Compound	Symmetry	Method	Remark	TiFeS2–CrFeS2 mixing energy (P-3m1 endmembers as reference) [meV/atom]
TiCr3Fe4S8	P-3m1, No. 164	RPBE	not the ground state; doubtful: it includes the strain energy of another functional's geometry	-0.615